DFT results

## YScIn2N4 (R-3m), O substituting for N (next to 3 In and 3 Sc), 1 in 16
PBE results
ΔE_sub: -1.87 eV

## Zn6S5Se (P3m1), neutral Zn vacancy (site 1 of 6), 36-atom cell, from the pure elements
PBE results
remark: doubtful: it includes the strain energy of another functional's geometry
formation energy E_f: 3.82 eV

## PdTeS (Pca21)
LDA results
remark: doubtful: it includes the strain energy of another functional's geometry
E_f: -0.30 eV per atom

## covellite CuS (P63/mmc, No. 194), V_S^0 (5-fold site), 36 atoms per supercell
LDA results
N(E) within ~0.4 eV of E_F: 0.366 states/eV per atom